{"compound": "interstitial hydrogen in amorphous gallium zinc oxide (Ga:Zn = 1:1)", "system": "averaged across sites", "method": "HSE06 (relaxed in HSE06)", "remark": "a learned potential made the glass; not checked against measurements; in r2SCAN it would probably ionise first at some sites", "E_a,min of a single metal-to-metal H hop, q = -1 [eV]": 0.80}
{"compound": "bare, unpassivated (110) NiAl", "system": "Ta atom (bonded to 5 Cl, and to Ni of the surface) of intact adsorbed TaCl5, at a coverage of 1.08/nm²", "method": "r2SCAN ΔSCF on r2SCAN+rVV10 geometries", "remark": "its lab check passed, but had no case like this; its calibration, in a metal, may not carry over; less sure for a transition metal in a compound", "Ta 4f7/2 core-electron binding energy (CEBE) from E_F on a scale anchored to one measured line [eV]": 24.63}
{"compound": "gas-phase I⁺ formation via e⁻ + NiI → Ni + I⁺ + 2e⁻", "method": "CCSD(T)//ωB97X-D3(BJ)", "remark": "not checked against measurements; includes a large, rough spin-orbit shift", "thermodynamic threshold (T = 0 K) [eV]": 13.13}
{"compound": "amorphous multicomponent oxide with In, Ga and Zn cations in a mole ratio of 1:1:2", "system": "O atom (bonded to 1 Ga and 2 Zn; 2.88 Å from the defect) at an O vacancy holding one H (charge +1; as H on metal; the missing O was bonded to 1 In, 1 Ga and 2 Zn; nearest metals Zn at 1.9 Å, Ga at 1.9 Å, In at 2.2 Å, Zn at 2.4 Å and In at 3.4 Å)", "method": "r2SCAN meta-GGA", "remark": "not checked against measurements; a learned potential made the glass; without the cell's charged background, about 0.2 eV higher per unit of positive charge; with the core hole its sign may differ", "initial-state O 1s core-level shift (CLS) from the mean O binding energy in the defect-free film [eV]": -0.21, "defect-induced initial-state shift in the O 1s binding energy of the same atom [eV]": 0.13}
{"compound": "dissociation of adsorbed CH₃CH into adsorbed CH₂CH and H on the Al/Ir-terminated IrAl(110) surface", "method": "r2SCAN+rVV10//rev-vdW-DF2", "remark": "the same calculation in rev-vdW-DF2 missed its lab check", "energy barrier for the surface reaction from the adsorbed initial state [eV]": 0.44}
{"compound": "reaction Mo(C6H6)* → Mo* + C6H6* on Mo/N-terminated β-Mo2N(001)", "method": "RPBE//rev-vdW-DF2", "remark": "DFT didn't follow the whole path", "energy barrier for the surface reaction from the adsorbed initial state [eV]": 1.17}
{"compound": "ZrO₂:Sn (Pca2₁, Sn on 12.5% of cation sites)", "system": "fully relaxed, one Zr₂₈Sn₄O₆₄ SQS, uniform shift-across (SA) switching path through Pbcm, O passing through the cation planes", "method": "DFT (PBEsol)", "remark": "the same calculation in r2SCAN+rVV10 missed its lab check; real films switch at far lower fields", "ideal coercive field from the steepest point of the switching energy profile, forward [MV/cm]": 13.5, "backward intrinsic coercive field (maximum-slope estimate from the switching path) [MV/cm]": 13.6}
{"compound": "gaseous 2-C4F6", "system": "name: hexafluoro-2-butyne", "method": "ωB97M-V without VV10//ωB97X-D3(BJ)", "dipole moment μ [D]": 0.01, "mean static electronic polarisability [Å^3]": 7.97}
{"compound": "reaction 2 Ir(Me-amd)(CO)2(g) + 11 AlH3(N(CH3)3)(g) → Ir2Al9(s) + 2 AlH2(Me-amd)(g) + 11 N(CH3)3(g) + 4 CO(g) + 29/2 H2(g)", "system": "Me-amd: N,N'-dimethylacetamidinate", "method": "optB88-vdW//rev-vdW-DF2", "remark": "this method missed its lab check, putting depositions too far uphill", "reaction energy (electronic) [eV]": -2.91, "Gibbs free energy change at 200 °C for gaseous reactants and products each at 1 bar [eV]": -14.61, "Gibbs free energy change at 300 °C for gaseous reactants and products each at 1 bar [eV]": -16.85, "Gibbs free energy change at 400 °C for gaseous reactants and products each at 1 bar [eV]": -19.11}
{"compound": "hydrogenated amorphous silicon (a-Si:H) containing 10% hydrogen (H₁₂Si₁₀₈ supercell)", "system": "reaction Si-Si + HF → Si-F + H-Si of one molecule with one Si-Si bond, attack on Si with 4 Si neighbours at one 2.45 Å bond chosen for a low-lying transition state, the departing Si having 4 Si neighbours at 102°, 114° and 118° to the bond", "method": "r2SCAN on r2SCAN+rVV10 geometries", "remark": "barely checked against measurements; a learned potential made the glass; other bonds change too; some cells of the glass have a lower form; probably about 0.2 eV too low, to judge by coupled cluster on molecules; the highest of 4 saddles; a higher saddle may lie on the way", "barrier height ΔE‡ relative to the infinitely separated molecule and glass [eV]": 0.73}
{"compound": "zinc-blende GaP", "space_group": "F4̄3m", "system": "point defect Cu(Ga), q = -2", "method": "HSE06 hybrid DFT", "Cu self-force constant (same in all directions) [eV/Å²]": 6.4}
{"compound": "gas-phase reaction between OsO₄ and HCHO yielding the addition product OsO₂(HCOO)(OH)", "method": "r2SCAN-D4//ωB97X-D3(BJ)", "remark": "not checked against measurements", "298 K reaction enthalpy [kJ/mol]": -99.3}
{"compound": "H-MoSTe/WSe₂ heterobilayer with AbA CaC stacking (top layer Te-Mo-S from the bottom up)", "system": "stacking sequence read from the bottom up, capital letters denote anions, lattice-matched by strain", "method": "rev-vdW-DF2", "remark": "not checked against measurements", "VB edge position relative to E_vac on the upper side [eV]": -6.157, "conduction-band minimum (CBM) measured from the upper-surface vacuum level [eV]": -5.171}
{"compound": "transition state of the gas-phase ligand exchange WOCl4 + Al(N(CH3)2)3 → WO(N(CH3)2)Cl3 + Al(N(CH3)2)2Cl", "system": "singlet pathway, elementary step 2 of 2", "method": "ωB97X-D3(BJ)", "r_Al–Cl (bond formed during the reaction) [Å]": 2.13, "Mayer bond order of the Al–Cl bond formed in the reaction": 0.99}
{"compound": "β-Si₃N₄", "system": "point defect Ga(Si), charge state -1, free-carrier scattering neglected, defect concentration 1 × 10²⁰ cm⁻³, directionally averaged", "method": "HSE06 (partly with r2SCAN force constants) + T-matrix and Boltzmann transport", "remark": "the same calculation in r2SCAN missed its lab check on dopants that give free carriers; the defect's scattering is probably a little low; this method makes the pure crystal's conductivity far too high", "κ_lat at room temperature with the defect modeled as a pure force-constant perturbation [W/(m K)]": 144}
{"compound": "wurtzite ZnO with Li on 16.7% of the cation sites and Y on 16.7% of the cation sites", "system": "stress-free, one quasi-random Zn32Li8Y8O48 cell", "method": "DFT (PBEsol)", "remark": "not checked against measurements", "static dielectric constant perpendicular to c at fixed strain": 10.68, "static dielectric tensor component ε_33 at fixed strain": 13.84}